1. aqueous reaction of the OH⁻ ion with In(OH)2(H2O)–OSi(OH)3 (a molecular model of indium silicate) to cleave the In–O linkage, 3 further explicit waters, etchant at 1 mol/L, hydrolysis: ωB97M-V/C-PCM//B3LYP-D4 (remark: this method missed its lab check; the change with temperature is unreliable; the metal has fewer neighbors than in many solids, so may react far more easily than its film; the metal may hold too few waters; ωB97M-V's barriers on metals are below measured ones; forms with a further bridge, which can be much lower, were left out) per-bond log10 TST rate (rate in s⁻¹) for 1 M etchant at T = 80 °C 9.1
2. aqueous-phase hydrolysis of the Si-O linkage by H3O⁺ in the Si(OSiH3)F2-OSiH3 cluster representing SiO2, 3 further explicit waters, etchant at 1 mol/L, associative path: r2SCAN-D4/SMD//B3LYP-D4 (remark: this method missed its lab check; the change with temperature is unreliable; probably too high, as the hydronium must stay beside the bond) per-bond log10 TST rate (rate in s⁻¹) for 1 M etchant at T = 80 °C -0.1, per-bond log10 TST rate (rate in s⁻¹) for 1 M etchant at T = 160 °C 0.2
3. aqueous reaction between HF and GeF3-H that breaks the Ge–H bond, 3 further explicit waters, etchant at 1 mol/L, associative path: ωB97M-V/C-PCM//B3LYP-D4 (remark: this method missed its lab check; the change with temperature is unreliable; ωB97M-V's barriers for Ge and SiGe are far above those from measured etch rates) per-bond log10 TST rate (rate in s⁻¹) for 1 M etchant at T = 80 °C -0.9
4. reaction SiH2(OH)-SiH3 + F⁻ (Si-Si cleavage, aqueous, Si cluster model), 3 further explicit waters, etchant at 1 mol/L, associative path: r2SCAN-D4/SMD//B3LYP-D4 (remark: this method missed its lab check; the change with temperature is unreliable) per-bond log10 TST rate (rate in s⁻¹) for 1 M etchant at T = 80 °C 4.4
5. aqueous scission of the silicon–oxygen bond in Si(OSiH3)2(OH)-OH (a molecular model for SiO2) by HF in the presence of H3O⁺, 3 further explicit waters, etchant at 1 mol/L, its parts already together, associative path: DLPNO-CCSD(T)/CBS//B3LYP-D4 plus ωB97M-V/SMD solvation (remark: this method missed its lab check; the change with temperature is unreliable) lg(k/s⁻¹) per bond from Eyring theory at 80 °C and c(preassociated etchant) = 1 mol/L 0.2
6. Si-Si bond cleavage by aqueous HF in the SiH2(OH)-Si(GeH3)3 cluster model of SiGe, 3 further explicit waters, etchant at 1 mol/L, associative path: LC-ωPBE-D3(BJ)/SMD//B3LYP-D4 (remark: this method missed its lab check; the change with temperature is unreliable) per-bond log10 TST rate (rate in s⁻¹) for 1 M etchant at T = 80 °C -1.4
7. the aqueous cleavage of the Sn-O bond of Sn(OH)3-OSn(OH)3 (a cluster model of SnO2) by HO2⁻ (keeping its O-O bond), 3 further explicit waters, etchant at 1 mol/L, a path on which the metal first binds the new group: r2SCAN-D4/SMD//B3LYP-D4 (remark: this method missed its lab check; the change with temperature is unreliable; the metal has fewer neighbors than in many solids, so may react far more easily than its film; the metal may hold too few waters; ωB97M-V's barriers on metals are below measured ones; forms with a further bridge, which can be much lower, were left out) per-bond log10 TST rate (rate in s⁻¹) for 1 M etchant at T = 80 °C 7.0
8. aqueous reaction between the OH⁻ anion and Si(OH)2F-CH2SiH3 (a cluster analogue of SiC or SiCO) that breaks the Si–C linkage, 3 further explicit waters, etchant at 1 mol/L, associative path: ωB97M-V/C-PCM//B3LYP-D4 (remark: this method missed its lab check; the change with temperature is unreliable) per-bond log10 TST rate (rate in s⁻¹) for 1 M etchant at T = 80 °C -3.4
9. aqueous cleavage of the Ti-N bond of Ti(OOH)(OH)2-NHTi(OH)3 (a cluster model of titanium nitride in peroxide) by HF, 3 further explicit waters, etchant at 1 mol/L, a path on which the metal first binds the new group: r2SCAN-D4/SMD//B3LYP-D4 (remark: this method missed its lab check; the change with temperature is unreliable; the metal has fewer neighbors than in many solids, so may react far more easily than its film; the metal may hold too few waters; ωB97M-V's barriers on metals are below measured ones; forms with a further bridge, which can be much lower, were left out) per-bond log10 TST rate (rate in s⁻¹) for 1 M etchant at T = 80 °C 8.0
10. aqueous cleavage of the Si-O bond of SiF2-O in the ring SiF2O(SiH2O)3 (a cluster model of SiO2) by F⁻, 3 further explicit waters, etchant at 1 mol/L, associative path: ωB97M-V/C-PCM//B3LYP-D4 (remark: this method missed its lab check; the change with temperature is unreliable) per-bond log10 TST rate (rate in s⁻¹) for 1 M etchant at T = 80 °C 4.4
11. aqueous reaction of HF2⁻ and NH4⁺ with Si(NHSiH3)2(OH)-NHSiH3 (a model cluster for Si3N4) that breaks the Si–N bond, 3 further explicit waters, etchant at 1 mol/L, its parts already together, associative path: LC-ωPBE-D3(BJ)/SMD//B3LYP-D4 (remark: this method missed its lab check; the change with temperature is unreliable; ωB97M-V's Si-N barriers are far below those from measured etch rates) lg(k/s⁻¹) per bond from Eyring theory at 80 °C and c(preassociated etchant) = 1 mol/L 2.7
12. oxidative attack of aqueous HO2⁻ on the Si–Ge bond of the SiH(SiH3)2–GeH3 cluster model of SiGe, 3 further explicit waters, etchant at 1 mol/L, multistep oxidation: r2SCAN-D4/SMD//B3LYP-D4 (remark: this method missed its lab check; the change with temperature is unreliable; ωB97M-V's barriers for Ge and SiGe are far above those from measured etch rates) per-bond log10 TST rate (rate in s⁻¹) for 1 M etchant at T = 80 °C 6.2
13. the aqueous cleavage of the Si-N bond of Si(NH2)F2-NHSiH3 (a cluster model of silicon nitride) by HF with H3O⁺, 3 further explicit waters, etchant at 1 mol/L, its parts already together, associative path: PBE0-D3(BJ)/SMD//B3LYP-D4 (remark: this method missed its lab check; the change with temperature is unreliable; probably overstates the barrier, as another protonated group would leave first; ωB97M-V's Si-N barriers are far below those from measured etch rates) lg(k/s⁻¹) per bond from Eyring theory at 80 °C and c(preassociated etchant) = 1 mol/L 5.8
14. hydrolytic cleavage of the silicon–oxygen bond of the SiO2 model compound SiF3-OSi(OH)2F by H2O in an aqueous medium, 3 further explicit waters, in pure water, associative path: ωB97M-V/C-PCM//B3LYP-D4 (remark: this method missed its lab check; the change with temperature is unreliable) log₁₀(k_TST/s⁻¹) per bond (pure H₂O, 80 °C) 7.0, log₁₀(k_TST/s⁻¹) per bond (pure H₂O, 160 °C) 6.3
15. Si–N bond-breaking reaction between HCl and Si(NH2)2(OH)-NHSiH3 (silicon nitride in the cluster approximation) under aqueous conditions, 3 further explicit waters, etchant at 1 mol/L, its parts already together, associative path: PBE0-D3(BJ)/SMD//B3LYP-D4 (remark: this method missed its lab check; the change with temperature is unreliable; probably overstates the barrier, as another protonated group would leave first; ωB97M-V's Si-N barriers are far below those from measured etch rates) lg(k/s⁻¹) per bond from Eyring theory at 80 °C and c(preassociated etchant) = 1 mol/L -3.3
16. hydrolytic cleavage of the silicon–oxygen bond of the SiO2 model compound SiF3-OSiH3 by H2O in an aqueous medium, 3 further explicit waters, in pure water, associative path: DLPNO-CCSD(T)/CBS//B3LYP-D4 plus ωB97M-V/SMD solvation (remark: this method missed its lab check; the change with temperature is unreliable) log₁₀(k_TST/s⁻¹) per bond (pure H₂O, 80 °C) 6.3, log₁₀(k_TST/s⁻¹) per bond (pure H₂O, 160 °C) 6.1
17. Ge–H bond oxidation in GeH(GeH3)2-H (germanium cluster model) by aqueous HOCl, 3 further explicit waters, etchant at 1 mol/L, one-step oxidation: LC-ωPBE-D3(BJ)/SMD//B3LYP-D4 (remark: this method missed its lab check; the change with temperature is unreliable; B3LYP-D4 and ωB97M-V disagree, so the saddle may be misplaced; ωB97M-V's barriers for Ge and SiGe are far above those from measured etch rates) per-bond log10 TST rate (rate in s⁻¹) for 1 M etchant at T = 80 °C -10.2
18. Si-Ge bond oxidation in an aqueous medium with H2O2 as the oxidizing agent (SiGe represented by a Si(GeH3)F2-GeH3 cluster), 3 further explicit waters, etchant at 1 mol/L, multistep oxidation: r2SCAN-D4/SMD//B3LYP-D4 (remark: this method missed its lab check; the change with temperature is unreliable; ωB97M-V's barriers for Ge and SiGe are far above those from measured etch rates) per-bond log10 TST rate (rate in s⁻¹) for 1 M etchant at T = 80 °C 7.1
19. breaking of the Si-N bond by HF2⁻(aq) in SiN_x modeled as the cluster Si(OH)3-NHSiF3, 3 further explicit waters, etchant at 1 mol/L, associative path: LC-ωPBE-D3(BJ)/SMD//B3LYP-D4 (remark: this method missed its lab check; the change with temperature is unreliable; a lower path may exist; ωB97M-V's Si-N barriers are far below those from measured etch rates) per-bond log10 TST rate (rate in s⁻¹) for 1 M etchant at T = 80 °C -0.2
20. the aqueous cleavage of the Si-O bond of Si(OH)2F-OSiH3 (a cluster model of SiO2) by HCl, 3 further explicit waters, etchant at 1 mol/L, its parts already together, direct path with no adduct: ωB97M-V/C-PCM//B3LYP-D4 (remark: this method missed its lab check; the change with temperature is unreliable) lg(k/s⁻¹) per bond from Eyring theory at 80 °C and c(preassociated etchant) = 1 mol/L -0.7
21. aqueous cleavage of the Si-C bond of Si(OH)3-CH2NH2 (a cluster model of a low-k film, as made or after a plasma) by OH⁻, 3 further explicit waters, etchant at 1 mol/L, associative path: DLPNO-CCSD(T)/CBS//B3LYP-D4 plus ωB97M-V/SMD solvation (remark: this method missed its lab check; the change with temperature is unreliable) per-bond log10 TST rate (rate in s⁻¹) for 1 M etchant at T = 80 °C -2.5
22. aqueous Ga-Sb scission with OH⁻ as the etching species (GaCl2(H2O)-SbH2 cluster for GaSb), 3 further explicit waters, etchant at 1 mol/L, hydrolysis: r2SCAN-D4/SMD//B3LYP-D4 (remark: this method missed its lab check; the change with temperature is unreliable; the metal has fewer neighbors than in many solids, so may react far more easily than its film; the metal may hold too few waters; ωB97M-V's barriers on metals are below measured ones) per-bond log10 TST rate (rate in s⁻¹) for 1 M etchant at T = 80 °C -10.3
23. Si–F bond-breaking reaction in water between NH3 and the Si(SiH3)3–F cluster model of halogen-etched Si, 3 further explicit waters, etchant at 1 mol/L, associative path: DLPNO-CCSD(T)/CBS//B3LYP-D4 plus ωB97M-V/SMD solvation (remark: this method missed its lab check; the change with temperature is unreliable) per-bond log10 TST rate (rate in s⁻¹) for 1 M etchant at T = 80 °C -1.9
24. wet-etch step in which H3PO4 in water breaks the Si-O bond of the SiO2 cluster model Si(OSiH3)2(OH)-OSiH3, 3 further explicit waters, etchant at 1 mol/L, associative path: ωB97M-V/C-PCM//B3LYP-D4 (remark: this method missed its lab check; the change with temperature is unreliable) per-bond log10 TST rate (rate in s⁻¹) for 1 M etchant at T = 80 °C -0.2, per-bond log10 TST rate (rate in s⁻¹) for 1 M etchant at T = 160 °C 0.1
25. Al–O bond rupture by aqueous H3PO4 attack on aluminum silicate modeled as the [Al(OH)3–OSi(OH)3]⁻ cluster, 3 further explicit waters, etchant at 1 mol/L, a path on which the metal first binds the new group: ωB97M-V/C-PCM//B3LYP-D4 (remark: this method missed its lab check; the change with temperature is unreliable; the metal has fewer neighbors than in many solids, so may react far more easily than its film; the metal may hold too few waters; ωB97M-V's barriers on metals are below measured ones; forms with a further bridge, which can be much lower, were left out) per-bond log10 TST rate (rate in s⁻¹) for 1 M etchant at T = 80 °C 3.8, per-bond log10 TST rate (rate in s⁻¹) for 1 M etchant at T = 160 °C 5.1
26. the aqueous cleavage of the Si-Si bond of Si(SiH3)2(OH)-SiH3 (a cluster model of silicon) by HF with acetic acid, 3 further explicit waters, etchant at 1 mol/L, its parts already together, associative path: ωB97M-V/C-PCM//B3LYP-D4 (remark: this method missed its lab check; the change with temperature is unreliable) lg(k/s⁻¹) per bond from Eyring theory at 80 °C and c(preassociated etchant) = 1 mol/L -2.8
27. aqueous Ga-As scission with OH⁻ as the etching species (GaCl2(H2O)-AsH2 cluster for GaAs), 3 further explicit waters, etchant at 1 mol/L, hydrolysis: PBE0-D3(BJ)/SMD//B3LYP-D4 (remark: this method missed its lab check; the change with temperature is unreliable; the metal has fewer neighbors than in many solids, so may react far more easily than its film; the metal may hold too few waters; ωB97M-V's barriers on metals are below measured ones) per-bond log10 TST rate (rate in s⁻¹) for 1 M etchant at T = 80 °C -3.6
28. the aqueous cleavage of the Si-N bond of Si(NHSiH3)2F-NHSiH3 (a cluster model of silicon nitride) by H2SO4, 3 further explicit waters, etchant at 1 mol/L, its parts already together, associative path: PBE0-D3(BJ)/SMD//B3LYP-D4 (remark: this method missed its lab check; the change with temperature is unreliable; another path, with a much lower barrier, may be taken instead; ωB97M-V's Si-N barriers are far below those from measured etch rates) lg(k/s⁻¹) per bond from Eyring theory at 80 °C and c(preassociated etchant) = 1 mol/L 7.4, lg(k/s⁻¹) per bond from Eyring theory at 160 °C and c(preassociated etchant) = 1 mol/L 6.7
29. aqueous Si-Ge scission with HF2⁻ as the etching species (SiH3-GeH3 cluster for SiGe), 3 further explicit waters, etchant at 1 mol/L, associative path: LC-ωPBE-D3(BJ)/SMD//B3LYP-D4 (remark: this method missed its lab check; the change with temperature is unreliable; ωB97M-V's barriers for Ge and SiGe are far above those from measured etch rates) per-bond log10 TST rate (rate in s⁻¹) for 1 M etchant at T = 80 °C -2.1
30. aqueous cleavage of the Si-C bond of Si(OH)3-C2H5 (a cluster model of a low-k film, as made or after a plasma) by HF, 3 further explicit waters, etchant at 1 mol/L, associative path: PBE0-D3(BJ)/SMD//B3LYP-D4 (remark: this method missed its lab check; the change with temperature is unreliable) per-bond log10 TST rate (rate in s⁻¹) for 1 M etchant at T = 80 °C -12.5
31. wet-etch step in which HCl in water breaks the Sn-O bond of the SnO2 cluster model Sn(OH)3-OSn(OH)3, 3 further explicit waters, etchant at 1 mol/L, its parts already together, a path on which the metal first binds the new group: PBE0-D3(BJ)/SMD//B3LYP-D4 (remark: this method missed its lab check; the change with temperature is unreliable; the metal has fewer neighbors than in many solids, so may react far more easily than its film; the metal may hold too few waters; ωB97M-V's barriers on metals are below measured ones; forms with a further bridge, which can be much lower, were left out) lg(k/s⁻¹) per bond from Eyring theory at 80 °C and c(preassociated etchant) = 1 mol/L 6.4
32. wet-etch step in which HF in water breaks the Ga-Sb bond of the GaSb cluster model GaCl2(H2O)-SbH2, 3 further explicit waters, etchant at 1 mol/L, a path on which the metal first binds the new group: r2SCAN-D4/SMD//B3LYP-D4 (remark: this method missed its lab check; the change with temperature is unreliable; the metal has fewer neighbors than in many solids, so may react far more easily than its film; the metal may hold too few waters; ωB97M-V's barriers on metals are below measured ones) per-bond log10 TST rate (rate in s⁻¹) for 1 M etchant at T = 80 °C 1.5